First-principles data

According to r2SCAN+D3(BJ), Ba1 O6 Pt1 S1 (#149) has an ε(0) of 10.2.
As measured, unstrained CaWO4 (I41/a) has a static permittivity of 10 (ceramic, microwave frequency, sintered 1150 C). According to DFT-PBEsol, scheelite-type CaWO$_4$ (ε_[001] = -2%, uniaxial) has an ε(0) of 11.7.
According to DFT-PBEsol, In1 N3 Sc1 Y1 (#44) has an ε(0) of 53.0.
According to DFT-PBEsol, C4 Cs3 N4 Rb1 (#42) has an ε(0) of 5.2.